rhombohedral strontium carbonate in R3m; HSE12s; bulk modulus B0 57 GPa [measured: SrCO3 (strontianite, Pnma): bulk modulus 58 GPa (diamond-anvil direct volume measurement)]
V3MoSi2 in Cmmm; DFT (PBEsol); electronic DOS in a window of about ±0.2 eV centered on the Fermi energy 0.921 states/eV per atom; Voigt–Reuss–Hill shear modulus 74.05 GPa; E_Hill 198.8 GPa; polycrystalline Poisson's ratio ν (Hill average) 0.342; polycrystalline longitudinal sound velocity 6.923 km/s; vt (polycrystal) 3.392 km/s
rhombohedral Sb3Se2 in R-3m, constrained to the Sb3Te2 lattice; DFT (PBEsol); electronic DOS in a window of about ±0.2 eV centered on the Fermi energy 0.681 states/eV per atom
HfZrSnS6 in Cm; r2SCAN+D3(BJ); volume per atom 23 Å3/atom
tetragonal Mo3In in P4/mmm; hybrid DFT (HSE06); electronic DOS in a window of about ±0.2 eV centered on the Fermi energy 0.437 states/eV per atom; Fermi velocity averaged over the Fermi surface 4.517 10⁵ m/s
monoclinic LaYLuF3Br6 in Cm; rev-vdW-DF2 (remark: doubtful); hole effective mass (harmonic mean over directions) 1.902 m₀
hexagonal TaNiP in P-6m2; PET-OMat-S (machine-learned potential); single-crystal elastic constant C44 140.2 GPa; polycrystalline Poisson's ratio ν (Hill average) 0.292; polycrystalline longitudinal sound velocity 5.913 km/s; vt (polycrystal) 3.204 km/s; θD from the mean sound velocity 446.9 K
MnIn12 in Im-3; DFT (r2SCAN); magnetic moment per atom 0.3 μB/atom
trigonal LiLuAg2P2 in P-3m1; DFT (PBEsol); theoretical energy band gap 0.0 eV
tetragonal Ca4AsSbO in I4mm; DFT (LDA) (remark: doubtful); total (electronic + ionic) dielectric constant 21
tetragonal ordered Mg0.25Cd0.25Hg0.5Se in I-42m, under uniaxial strain of -0.8% in the [100] direction; PBE0 (remark: without LO-TO splitting); highest-frequency Γ mode without LO–TO splitting 272 1/cm
TiNbMoZn in P4mm; PET-OMat-S (machine-learned potential); frequency of the lowest Γ-point optical mode (negative values denote imaginary frequencies) 130.9 1/cm
orthorhombic HRhS2 in Pmn2_1; RPA@r2SCAN; formation energy per atom -0.4 eV atom⁻¹
orthorhombic Sn7C in Pmm2, under uniaxial strain of +1.5% in the [001] direction; hybrid DFT (HSE06); frequency of the lowest Γ-point optical mode (negative values denote imaginary frequencies) 37.85 1/cm
Zr4PdAu in P4/mmm; LDA (VWN)+SOC; electronic DOS in a window of about ±0.2 eV centered on the Fermi energy 0.585 states/eV per atom
trigonal HfPt3S8 in P-3m1, biaxially strained by +3% in the (0001) plane, cell otherwise fixed; MACE-MPA-0+D3(BJ) (machine-learned potential); energy difference ΔE with respect to the unstrained lattice 23.18 meV per atom; avg. in-plane stress (+ = tension) 6.134 GPa
tetragonal Ta3Pd2 in I4/mmm; PBEsol+SOC; electronic DOS in a window of about ±0.2 eV centered on the Fermi energy 0.701 states/eV per atom
hexagonal SrAuSi in P6_3/mmc; DFT (r2SCAN); frequency of the lowest Γ-point optical mode (negative values denote imaginary frequencies) 53.26 1/cm
tetragonal germanium disulfide in I-42d; DFT (PBEsol) (remark: without LO-TO splitting); highest-frequency Γ mode without LO–TO splitting 396 1/cm
orthorhombic ordered BaMg0.5Cd0.5Ga3 in C222; OFR2; theoretical energy band gap 0.0 eV
tetragonal BaZnAsF in P4/nmm; DFT (r2SCAN); formation energy per atom -2.1 eV atom⁻¹
K2MgSnSe4 in I-4; PET-OMAD-S (machine-learned potential); volume per atom 31 Å3/atom
rhombohedral ordered InAsS0.5Te2.5 in R3m; DFT (LDA) (remark: doubtful: it includes the strain energy of another functional's geometry); formation energy per atom -0.2 eV atom⁻¹
In2Al2NP3 in Pmm2, -3% uniaxial strain along [010]; PET-OMAD-S (machine-learned potential) (remark: without LO-TO splitting); highest-frequency Γ mode without LO–TO splitting 639 1/cm
tetragonal CaAu2Sn2 in I4/mmm; HISS; electronic DOS in a window of about ±0.2 eV centered on the Fermi energy 0.269 states/eV per atom
orthorhombic Y2RuSi in Amm2; DFT (r2SCAN); electronic DOS in a window of about ±0.2 eV centered on the Fermi energy 0.543 states/eV per atom; Fermi velocity averaged over the Fermi surface 3.464 10⁵ m/s
monoclinic Cs2HfCl4Br2 in C2/m; HSE06+BSE; Eb^exc of the direct-exciton ground state 1.688 eV; optical gap (lowest bright exciton) 3.688 eV; n at 589 nm including e–h interaction 1.945
rhombohedral Rb2CdSnCl6 in R-3; HISS+SOC; hole effective mass (harmonic mean over directions) 0.706 m₀
ScTi2Si2 in P4/mbm; PET-MAD-S 1.6 (machine-learned potential); frequency of the lowest Γ-point optical mode (negative values denote imaginary frequencies) 162.9 1/cm
rhombohedral cadmium cyanamide in R-3m, under uniaxial strain of +0.75% in the [11-20] direction; DFT (r2SCAN); total (electronic + ionic) dielectric constant 11
cubic tungsten(VI) oxide, +2.4% equibiaxial strain in (111); mBJ; theoretical energy band gap 1.7 eV [measured: unstrained WO3 (P21/c): band gap 2.68 eV (bulk)]
cubic YCo4Ga in F-43m, under uniaxial strain of -2% in the [001] direction; PET-OMat-S (machine-learned potential); energy difference ΔE with respect to the unstrained lattice 0.865 meV per atom; uniaxial stress σ (positive in tension) -1.032 GPa